VCr₄Mo₂ [C2/m] by RPA@r2SCAN (remark: doubtful: it includes the strain energy of another functional's geometry) => mixing energy relative to VMo₆ and VCr₆ in the R3̄m structure 36.31 meV atom⁻¹